Simulation summary

copper monoselenide [P4/nmm] was studied in PET-MAD-S 1.6 (machine-learned potential) (remark: doubtful: it includes the strain energy of another functional's geometry), where its energy difference ΔE with respect to the P63/mmc phase equals 51.00 meV atom⁻¹.
Within AIREBO (force field), rhombohedral graphite (carbon) (started as C2/m) (remark: doubtful: it includes the strain energy of another functional's geometry) is found to have an energy difference ΔE with respect to the P63/mmc phase of -0.03 meV atom⁻¹.
Within r²SCAN, vanadium mononitride [P6_3mc] (remark: doubtful: it includes the strain energy of another functional's geometry) is found to have an energy difference ΔE with respect to the P63/mmc phase of 305.3 meV atom⁻¹.
ZrAs [Fm-3m] was studied in r²SCAN (remark: doubtful: it includes the strain energy of another functional's geometry), where its energy difference ΔE with respect to the P63/mmc phase equals 66.74 meV atom⁻¹.